MoSi2-type Zr2Pd in I4/mmm, r2SCAN structure | LAK + Boltzmann transport with a constant mean free path (remark: the same calculation in r2SCAN missed its lab check) | Hall carrier concentration n_H at 295 K (from the magnitude of the mean R_H) 4.41 ×10²² cm⁻³ | carrier Hall mobility normalised to a mean free path of 1 nm at 295 K 1.09 cm²/(V s)
electron-induced heterolytic cleavage PH2(NCO) → PH(NCO)⁺ + H⁻ in the gas phase | r2SCAN-D4//ωB97X-D3(BJ) (remark: not checked against measurements) | thermochemical threshold at 0 K 11.13 eV
InGaZnO4 in the amorphous state, O atom (bonded to 1 In, 1 Ga and 2 Zn; 2.53 Å from the defect) at interstitial H (charge -1; as H on metal; nearest metals Zn at 1.7 Å, In at 1.9 Å, Zn at 2.4 Å, In at 3.1 Å and Ga at 3.5 Å) | HSE06 on r2SCAN geometries (remark: such values missed their lab check; a learned potential made the glass; usually not the lowest form at this charge) | nuclear quadrupole coupling constant C_Q of ¹⁷O 3.18 MHz
B substituted at the Ta position in non-crystalline Ta4N5, site-averaged | r²SCAN (remark: not checked against measurements; a learned potential made the glass; some hops don't start from their lowest state; sites were chosen for an easy hop of the host's atom) | migration barrier into a neighboring Ta vacancy 0.94 eV
diamond (carbon), oxygen-vacancy complex (OC–VC), charge -1, spin 3/2, about Cs symmetry, nucleus: C with 4 C at 1.54 to 1.55 Å, 6.1 Å from the atom with the most spin, mean of 2 alike | PBEsol on HSE06 geometries (remark: the ground state is unsure) | ¹³C isotropic hyperfine parameter a_iso 10.0 MHz | axial component b of the carbon-13 hyperfine tensor (A∥ = a + 2b) 1.33 MHz | Voronoi spin population of the atom 0.031 electrons
gas-phase dissociative ionization e⁻ + GaBr3(SMe2) → GaBr3 + Me2S⁺ + 2 e⁻ | ωB97M-V//ωB97X-D3(BJ) (remark: not checked against measurements) | thermochemical threshold at 0 K 9.67 eV
Sc substituting for Al paired with O substituting for N at the 180° domain wall on (10-10) in wurtzite AlN, zigzag inversion domain wall IDB*, charge +1, defect on sites (0.333, 0.667, 0) and (-0.333, 0.333, 0) of the non-polar prototype cell, one defect in every 185 Å² of wall plane, wall held planar throughout its motion | r2SCAN on r2SCAN+rVV10 geometries (remark: not checked against measurements; the path didn't fully converge; uncorrected for its images' field, which can attract the wall) | highest overall energy barrier for domain-wall motion past the defect in the easier direction 6.237 eV | E_a for domain-wall motion past the defect (overall, hard direction) 6.246 eV
near-interface oxygen vacancy in a-HfO2/a-In3GaZn2O8, 0.1 Å into the amorphous HfO2 from interface 1, total charge +1, reaction: H in the O vacancy → the vacancy + H on a nearby anion | HSE06 (remark: one path at one site in one model; not checked against measurements) | E_TS − E_IS 1.36 eV